First-principles data

Formula  Symmetry  System  Method  Specific surface energy [J m⁻²]
intermetallic Sc3TaRu4  I4/mmm, #139  (314) facet  r²SCAN  2.48
mercury zinc selenide (HgZn3Se4)  P-43m, #215  (210) facet  r2SCAN+rVV10  0.54